Relaxed structures from a DFT study of Fe on Ge's site at the 90° Shockley partial in Ge (Fd-3m)

They can include metastable forms and reference structures, such as a clean host or a free molecule. Learned potentials proposed many of the starting structures, and made any amorphous part.

The defect in the dipole's cell (FeGe575, net moment 2 μB), relaxed in r2SCAN:
576
Lattice="19.6782 -19.7375 0.0104 21.9969 19.7375 -0.0297 0 0 16.0607" pbc="T T T"
Ge 22.773 -16.016 0.004
Ge 22.687 -13.558 0.005
Ge 24.966 -12.69 0.006
Ge 11.002 -10.305 0.007
Ge 18.014 -10.28 0.005
Ge 24.946 -10.247 0.007
Ge 20.339 -9.454 0.006
Ge 20.381 -6.99 0.011
Ge 27.276 -6.989 0.007
Ge 15.735 -6.164 0.002
Ge 22.708 -6.16 0.011
Ge 29.581 -6.201 0.031
Ge 8.614 -6.143 0.003
Ge 15.842 -3.692 0.006
Ge 22.825 -3.7 0.016
Ge 3.827 -2.875 0.007
Ge 18.218 -2.882 0.01
Ge 25.159 -2.867 0.014
Ge 18.534 -0.43 0.018
Ge 25.449 -0.416 0.004
Ge 1.111 0.414 0.003
Ge 20.872 0.415 0.005
Ge 28.146 2.848 0.018
Ge 21.153 2.868 0.012
Ge 14.356 3.019 0.02
Ge 23.497 3.703 0.016
Ge 16.66 3.76 0.009
Ge 30.622 6.106 0.026
Ge 16.72 6.196 0.007
Ge 23.607 6.164 0.006
Ge 32.977 6.922 -0.02
Ge 19.027 7 0.002
Ge 25.946 6.98 0.011
Ge 19.049 9.447 -0.004
Ge 25.98 9.449 -0.003
Ge 12.155 9.463 -0.014
Ge 14.455 10.255 0.01
Ge 21.351 10.279 -0.011
Ge 28.314 10.263 0.004
Ge 14.431 12.691 0.032
Ge 21.316 12.736 -0.022
Ge 28.291 12.742 -0.013
Ge 23.619 13.565 -0.022
Ge 29.64 -3.76 0.06
Ge 31.943 -3.01 0.126
Ge 3.481 -0.412 0.065
Ge 7.946 0.452 0.066
Ge 30.55 3.612 0.062
Ge 13.929 0.64 0.28
Ge 32.357 -0.643 0.657
Ge 11.605 0.649 1.306
Ge 34.713 -0.622 1.66
Ge 11.038 3.002 1.842
Ge 12.201 -6.085 1.94
Ge 12.239 -3.577 1.874
Ge 39.299 0.407 1.907
Ge 8.71 7.07 1.94
Ge 17.013 -16.862 1.988
Ge 19.313 -16.022 2.003
Ge 19.218 -13.563 2.006
Ge 26.118 -13.523 1.998
Ge 14.49 -12.805 2.006
Ge 21.524 -12.735 2.009
Ge 14.497 -10.305 2.003
Ge 21.498 -10.276 2.011
Ge 28.375 -10.245 1.987
Ge 16.837 -9.468 2.015
Ge 30.69 -9.496 2.007
Ge 9.836 -9.438 2.019
Ge 23.802 -9.438 2.016
Ge 30.688 -7.078 2.019
Ge 16.879 -6.987 2.022
Ge 23.837 -6.986 2.02
Ge 9.846 -6.927 2.006
Ge 19.226 -6.172 2.022
Ge 26.146 -6.166 2.015
Ge 5.035 -3.686 2.022
Ge 19.34 -3.705 2.03
Ge 26.244 -3.712 2.026
Ge 35.214 -3.004 1.971
Ge 21.691 -2.876 2.024
Ge 7.357 -2.824 2.035
Ge 14.687 -2.818 1.992
Ge 21.951 -0.418 2.028
Ge 28.752 -0.437 2.043
Ge 24.304 0.42 2.009
Ge 4.255 2.889 2.004
Ge 17.72 2.874 2.021
Ge 24.634 2.872 2.028
Ge 34.14 3.514 1.978
Ge 20.042 3.699 2.023
Ge 27.015 3.676 2.042
Ge 6.5 3.772 1.976
Ge 13.268 3.897 2
Ge 34.143 6.04 1.98
Ge 27.111 6.15 2.022
Ge 20.147 6.156 2.011
Ge 13.295 6.304 2.012
Ge 29.473 6.939 2.049
Ge 15.606 7.03 2.011
Ge 22.465 6.992 2.013
Ge 29.501 9.439 2.016
Ge 15.611 9.459 2.014
Ge 22.5 9.454 2.001
Ge 17.907 10.268 2.004
Ge 24.82 10.282 2.002
Ge 17.871 12.709 1.994
Ge 24.796 12.749 1.991
Ge 20.152 13.556 1.982
Ge 27.117 13.582 1.994
Ge 20.053 16.009 1.965
Ge 22.328 16.85 1.97
Ge 21.97 19.308 1.954
Ge 32.977 -6.289 2.085
Ge 32.966 -3.868 2.138
Ge 28.552 -2.906 2.06
Ge 15.185 -0.385 2.091
Ge 4.659 0.437 2.072
Ge 17.503 0.417 2.051
Ge 31.675 2.748 2.105
Ge 7.075 -0.353 2.189
Ge 31.051 0.339 2.439
Ge 11.745 -0.356 3.612
Ge 35.75 0.349 3.754
Ge 11.135 -2.765 3.91
Ge 38.162 -0.441 3.888
Ge 9.88 3.856 3.862
Ge 9.867 6.28 3.924
Ge 20.494 -16.851 4.01
Ge 22.776 -16.01 4.02
Ge 15.717 -13.587 4.007
Ge 22.68 -13.559 4.018
Ge 18.038 -12.753 4.014
Ge 24.969 -12.727 4.016
Ge 11.005 -10.305 4.02
Ge 18.019 -10.285 4.018
Ge 24.935 -10.282 4.018
Ge 20.341 -9.461 4.02
Ge 27.228 -9.464 4.003
Ge 13.334 -9.431 4.003
Ge 20.381 -6.998 4.025
Ge 27.236 -7.036 4.019
Ge 13.356 -6.925 3.983
Ge 29.545 -6.303 4.019
Ge 22.701 -6.165 4.027
Ge 8.685 -6.054 4.025
Ge 15.72 -6.133 4.028
Ge 29.571 -3.897 4.04
Ge 36.335 -3.765 4.004
Ge 15.799 -3.65 4.04
Ge 22.811 -3.708 4.031
Ge 8.672 -3.531 4.018
Ge 3.8 -2.882 4.015
Ge 18.197 -2.867 4.041
Ge 25.133 -2.883 4.033
Ge 3.453 -0.42 4.011
Ge 25.346 -0.424 4.039
Ge 1.117 0.423 3.969
Ge 27.655 0.384 4.033
Ge 35.471 2.818 3.952
Ge 14.291 2.909 3.986
Ge 21.159 2.869 4.035
Ge 7.613 3.02 4.011
Ge 16.606 3.704 4.023
Ge 23.503 3.704 4.036
Ge 37.793 3.68 3.966
Ge 16.699 6.156 4.017
Ge 23.616 6.17 4.022
Ge 32.991 6.921 4.001
Ge 19.009 6.973 4.016
Ge 25.957 6.993 4.024
Ge 12.156 7.07 4.017
Ge 19.041 9.423 4.004
Ge 12.153 9.489 4.024
Ge 25.998 9.47 4.011
Ge 14.469 10.236 4.031
Ge 21.34 10.269 4.006
Ge 28.338 10.301 4.016
Ge 21.309 12.727 3.99
Ge 28.338 12.798 4.001
Ge 16.722 13.525 4
Ge 23.609 13.557 3.992
Ge 23.505 16.015 3.978
Ge 18.902 16.848 3.969
Ge 18.505 -0.413 4.108
Ge 14.041 0.445 4.072
Ge 20.874 0.414 4.074
Ge 28.152 2.819 4.066
Ge 30.596 3.576 4.146
Ge 30.636 6.082 4.078
Ge 14.458 12.656 4.054
Ge 31.804 -3.009 4.155
Ge 8.042 0.631 4.293
Ge 31.223 -0.664 4.712
Ge 10.353 0.641 5.34
Ge 28.938 -0.641 5.823
Ge 34.908 -0.452 5.883
Ge 39.344 0.411 5.896
Ge 10.915 2.983 5.871
Ge 17.006 -16.864 6.009
Ge 19.309 -16.029 6.02
Ge 19.216 -13.568 6.026
Ge 26.114 -13.508 6.039
Ge 14.548 -12.744 6.017
Ge 21.521 -12.742 6.029
Ge 14.527 -10.264 6.008
Ge 21.491 -10.284 6.031
Ge 28.382 -10.255 6.006
Ge 23.795 -9.455 6.027
Ge 30.683 -9.459 6.038
Ge 9.838 -9.444 6.031
Ge 16.861 -9.447 6.024
Ge 16.898 -6.977 6.025
Ge 23.822 -7.007 6.035
Ge 30.684 -7.038 6.048
Ge 9.846 -6.937 6.029
Ge 19.241 -6.166 6.033
Ge 26.127 -6.2 6.03
Ge 12.197 -6.092 6.008
Ge 26.195 -3.764 6.044
Ge 5.014 -3.701 6.016
Ge 19.357 -3.705 6.038
Ge 12.227 -3.587 5.986
Ge 28.498 -3.022 6.031
Ge 21.707 -2.873 6.045
Ge 35.18 -2.923 5.991
Ge 7.318 -2.818 6.012
Ge 4.481 0.433 6.049
Ge 4.255 2.902 6.018
Ge 17.703 2.87 6.038
Ge 24.638 2.876 6.049
Ge 13.226 3.743 6.003
Ge 20.034 3.692 6.037
Ge 34.306 3.661 6.004
Ge 6.508 3.794 6.038
Ge 34.226 6.138 6.002
Ge 13.262 6.19 6.011
Ge 20.141 6.152 6.026
Ge 27.109 6.157 6.037
Ge 8.725 7.049 5.959
Ge 15.574 6.976 6.024
Ge 22.462 6.985 6.027
Ge 15.601 9.412 6.029
Ge 22.497 9.448 6.014
Ge 29.498 9.45 6.029
Ge 17.899 10.24 6.007
Ge 24.817 10.274 6.016
Ge 17.878 12.683 5.988
Ge 24.788 12.741 6.001
Ge 20.154 13.554 5.994
Ge 27.106 13.57 6.003
Ge 20.067 16.012 5.978
Ge 22.344 16.854 5.985
Ge 22.03 19.32 5.952
Ge 32.987 -6.278 6.062
Ge 32.968 -3.858 6.101
Ge 14.643 -2.816 6.074
Ge 6.79 -0.38 6.119
Ge 22.007 -0.421 6.072
Ge 17.333 0.425 6.119
Ge 24.346 0.421 6.079
Ge 31.983 2.797 6.124
Ge 27.009 3.686 6.055
Ge 29.465 6.956 6.058
Ge 14.903 -0.348 6.214
Ge 32.637 0.385 6.358
Ge 10.221 -0.387 7.619
Ge 10.854 -2.8 7.915
Ge 38.346 -0.439 7.939
Ge 36.05 0.382 7.859
Ge 9.881 3.844 7.913
Ge 20.489 -16.853 8.033
Ge 22.772 -16.016 8.037
Ge 15.73 -13.566 8.031
Ge 22.687 -13.557 8.037
Ge 18.049 -12.736 8.037
Ge 24.967 -12.689 8.038
Ge 11.009 -10.297 8.04
Ge 18.023 -10.268 8.038
Ge 24.947 -10.245 8.038
Ge 13.347 -9.455 8.02
Ge 20.347 -9.447 8.041
Ge 27.249 -9.426 8.014
Ge 13.383 -6.965 8
Ge 20.387 -6.983 8.047
Ge 27.278 -6.985 8.036
Ge 15.74 -6.159 8.036
Ge 22.714 -6.156 8.047
Ge 8.614 -6.141 8.033
Ge 36.349 -3.809 7.961
Ge 8.529 -3.663 8.022
Ge 15.847 -3.688 8.041
Ge 3.828 -2.872 8.039
Ge 18.225 -2.878 8.049
Ge 25.585 -0.427 8.02
Ge 28.032 0.338 7.964
Ge 1.111 0.417 8.041
Ge 28.225 2.812 8.017
Ge 35.518 2.817 8.012
Ge 7.663 2.923 8.022
Ge 21.157 2.867 8.049
Ge 37.818 3.704 8.006
Ge 16.657 3.761 8.041
Ge 30.656 6.075 8.047
Ge 16.719 6.196 8.038
Ge 23.608 6.163 8.039
Ge 9.858 6.268 7.969
Ge 32.999 6.933 8.01
Ge 12.157 7.043 8.014
Ge 19.025 7.001 8.03
Ge 25.948 6.978 8.041
Ge 19.049 9.447 8.02
Ge 25.98 9.448 8.027
Ge 12.156 9.468 8.022
Ge 14.467 10.23 8.034
Ge 21.35 10.282 8.019
Ge 28.312 10.269 8.031
Ge 14.456 12.655 8.042
Ge 21.317 12.739 8.006
Ge 28.289 12.747 8.016
Ge 16.735 13.494 7.984
Ge 23.619 13.569 8.009
Ge 23.523 16.03 8
Ge 18.91 16.831 7.979
Ge 29.585 -6.185 8.053
Ge 22.831 -3.694 8.057
Ge 29.637 -3.74 8.07
Ge 31.955 -3.002 8.141
Ge 25.167 -2.867 8.056
Ge 3.481 -0.409 8.1
Ge 18.548 -0.426 8.065
Ge 20.894 0.413 8.065
Ge 7.938 0.452 8.095
Ge 14.353 3.018 8.051
Ge 30.638 3.561 8.084
Ge 23.501 3.7 8.053
Ge 13.923 0.639 8.311
Ge 32.492 -0.642 8.596
Ge 11.599 0.649 9.336
Ge 34.791 -0.667 9.652
Ge 12.238 -3.576 9.905
Ge 11.035 3.002 9.873
Ge 17.023 -16.86 10.039
Ge 19.321 -16.017 10.045
Ge 19.224 -13.559 10.044
Ge 26.119 -13.518 10.03
Ge 14.501 -12.797 10.039
Ge 21.53 -12.729 10.044
Ge 14.504 -10.298 10.036
Ge 21.506 -10.27 10.045
Ge 28.377 -10.237 10.019
Ge 16.843 -9.462 10.048
Ge 30.686 -9.478 10.042
Ge 9.838 -9.437 10.048
Ge 23.811 -9.429 10.049
Ge 9.846 -6.925 10.037
Ge 12.201 -6.083 9.971
Ge 26.165 -6.149 10.048
Ge 35.246 -3.049 9.979
Ge 14.685 -2.817 10.023
Ge 24.437 0.404 10.048
Ge 39.343 0.412 9.986
Ge 4.255 2.892 10.038
Ge 24.669 2.864 10.046
Ge 34.166 3.528 10.013
Ge 27.054 3.648 10.04
Ge 6.501 3.775 10.008
Ge 13.265 3.897 10.031
Ge 27.126 6.131 10.035
Ge 34.16 6.051 10.011
Ge 20.144 6.16 10.04
Ge 13.294 6.303 10.043
Ge 15.606 7.028 10.045
Ge 22.463 6.995 10.041
Ge 8.711 7.075 9.972
Ge 29.504 9.437 10.033
Ge 15.612 9.455 10.048
Ge 22.498 9.457 10.031
Ge 17.908 10.265 10.026
Ge 24.819 10.284 10.03
Ge 17.873 12.704 10.009
Ge 24.794 12.751 10.021
Ge 20.155 13.551 10.013
Ge 27.115 13.584 10.025
Ge 20.057 16.002 9.993
Ge 22.332 16.849 10.005
Ge 22 19.309 10.015
Ge 30.689 -7.052 10.051
Ge 16.886 -6.981 10.056
Ge 23.853 -6.976 10.054
Ge 32.998 -6.337 10.081
Ge 19.234 -6.166 10.057
Ge 33.004 -3.931 10.116
Ge 5.032 -3.684 10.054
Ge 19.353 -3.698 10.067
Ge 26.278 -3.695 10.063
Ge 21.71 -2.869 10.066
Ge 28.594 -2.88 10.092
Ge 7.355 -2.824 10.067
Ge 15.18 -0.384 10.121
Ge 22.034 -0.418 10.068
Ge 28.989 -0.438 10.105
Ge 4.658 0.439 10.108
Ge 17.496 0.421 10.082
Ge 31.745 2.701 10.146
Ge 17.718 2.879 10.053
Ge 20.04 3.704 10.052
Ge 29.483 6.936 10.052
Ge 7.074 -0.352 10.221
Ge 31.347 0.226 10.54
Ge 11.741 -0.356 11.64
Ge 35.687 0.297 11.793
Ge 11.133 -2.765 11.94
Ge 38.138 -0.462 11.927
Ge 9.88 3.857 11.893
Ge 20.504 -16.846 12.049
Ge 15.704 -13.604 12.043
Ge 18.03 -12.761 12.049
Ge 24.981 -12.707 12.049
Ge 13.333 -9.433 12.034
Ge 27.255 -9.421 12.036
Ge 13.355 -6.926 12.014
Ge 36.351 -3.814 12.017
Ge 8.671 -3.532 12.048
Ge 1.132 0.427 12.024
Ge 35.438 2.776 11.997
Ge 14.29 2.909 12.015
Ge 7.614 3.02 12.042
Ge 23.515 3.701 12.048
Ge 37.768 3.659 12.009
Ge 23.619 6.168 12.043
Ge 9.867 6.281 11.955
Ge 32.988 6.923 12.026
Ge 19.007 6.979 12.046
Ge 25.963 6.985 12.038
Ge 12.155 7.071 12.047
Ge 19.037 9.429 12.035
Ge 26 9.464 12.032
Ge 21.339 10.268 12.037
Ge 28.339 10.297 12.037
Ge 21.306 12.726 12.025
Ge 28.338 12.795 12.027
Ge 16.728 13.492 12.024
Ge 23.607 13.554 12.025
Ge 23.502 16.011 12.014
Ge 18.904 16.832 11.999
Ge 22.785 -16.001 12.055
Ge 22.691 -13.546 12.051
Ge 11.006 -10.304 12.051
Ge 18.018 -10.29 12.05
Ge 24.958 -10.254 12.05
Ge 20.343 -9.459 12.053
Ge 20.392 -6.994 12.057
Ge 27.287 -6.976 12.053
Ge 22.718 -6.154 12.061
Ge 29.598 -6.196 12.059
Ge 8.683 -6.055 12.055
Ge 15.718 -6.133 12.059
Ge 22.846 -3.695 12.069
Ge 29.703 -3.749 12.078
Ge 15.798 -3.65 12.069
Ge 3.798 -2.884 12.05
Ge 18.195 -2.865 12.07
Ge 25.182 -2.861 12.074
Ge 31.972 -2.894 12.074
Ge 3.463 -0.421 12.056
Ge 18.511 -0.411 12.127
Ge 25.516 -0.413 12.099
Ge 14.035 0.445 12.1
Ge 20.887 0.415 12.081
Ge 27.899 0.387 12.124
Ge 28.18 2.844 12.086
Ge 21.167 2.871 12.056
Ge 30.585 3.608 12.128
Ge 16.604 3.708 12.055
Ge 30.635 6.103 12.082
Ge 16.697 6.161 12.052
Ge 12.151 9.492 12.052
Ge 14.466 10.236 12.065
Ge 14.45 12.657 12.086
Ge 8.044 0.631 12.324
Fe 32.656 -0.597 12.475
Ge 10.355 0.642 13.371
Ge 34.688 -0.606 13.862
Ge 39.309 0.398 13.932
Ge 10.917 2.984 13.902
Ge 16.998 -16.874 14.04
Ge 14.502 -12.79 14.046
Ge 14.505 -10.296 14.038
Ge 28.384 -10.25 14.035
Ge 12.194 -6.093 14.037
Ge 5.016 -3.707 14.047
Ge 12.225 -3.588 14.014
Ge 35.228 -2.999 14.023
Ge 7.318 -2.82 14.043
Ge 34.184 3.557 14.029
Ge 13.228 3.742 14.032
Ge 34.166 6.068 14.029
Ge 13.263 6.189 14.039
Ge 8.726 7.052 13.989
Ge 22.498 9.446 14.043
Ge 17.897 10.239 14.044
Ge 24.82 10.268 14.042
Ge 17.871 12.68 14.03
Ge 24.789 12.735 14.031
Ge 20.148 13.549 14.03
Ge 27.107 13.564 14.033
Ge 20.055 16.007 14.017
Ge 22.334 16.85 14.02
Ge 22.01 19.314 13.989
Ge 19.304 -16.031 14.053
Ge 19.216 -13.568 14.057
Ge 26.117 -13.505 14.069
Ge 21.524 -12.734 14.059
Ge 21.502 -10.273 14.061
Ge 16.843 -9.467 14.053
Ge 30.681 -9.456 14.065
Ge 9.835 -9.446 14.06
Ge 23.811 -9.432 14.057
Ge 16.888 -6.991 14.054
Ge 23.856 -6.975 14.065
Ge 30.682 -7.03 14.078
Ge 9.845 -6.938 14.059
Ge 32.971 -6.261 14.091
Ge 19.234 -6.174 14.06
Ge 26.171 -6.144 14.063
Ge 32.972 -3.828 14.112
Ge 19.354 -3.71 14.063
Ge 26.294 -3.689 14.077
Ge 21.706 -2.874 14.067
Ge 28.63 -2.89 14.09
Ge 14.64 -2.817 14.102
Ge 29.113 -0.462 14.127
Ge 22.005 -0.421 14.075
Ge 4.493 0.434 14.086
Ge 17.328 0.425 14.136
Ge 24.343 0.425 14.066
Ge 31.783 2.753 14.146
Ge 4.262 2.903 14.051
Ge 17.705 2.87 14.065
Ge 24.635 2.88 14.068
Ge 20.037 3.694 14.059
Ge 27.001 3.697 14.071
Ge 6.513 3.797 14.07
Ge 20.142 6.155 14.054
Ge 27.103 6.164 14.06
Ge 15.572 6.984 14.06
Ge 22.466 6.983 14.052
Ge 29.459 6.962 14.076
Ge 15.594 9.424 14.069
Ge 29.495 9.452 14.053
Ge 6.798 -0.382 14.153
Ge 14.9 -0.348 14.238
Ge 31.636 0.256 14.449
Ge 10.227 -0.388 15.65
Ge 35.863 0.347 15.816
Ge 10.856 -2.801 15.945
Ge 38.223 -0.448 15.933
Ge 9.884 3.844 15.943
Ge 13.338 -9.463 16.048
Ge 27.247 -9.429 16.045
Ge 13.379 -6.971 16.027
Ge 36.339 -3.825 16.032
Ge 27.818 0.395 16.034
Ge 35.46 2.796 16.017
Ge 37.779 3.681 16.024
Ge 9.86 6.268 15.998
Ge 12.159 7.04 16.04
Ge 16.726 13.485 16.036
Ge 23.521 16.025 16.029
Ge 18.892 16.832 16.017
Ge 20.491 -16.856 16.059
Ge 15.707 -13.586 16.056
Ge 18.031 -12.749 16.063
Ge 8.531 -3.665 16.052
Ge 7.666 2.922 16.052
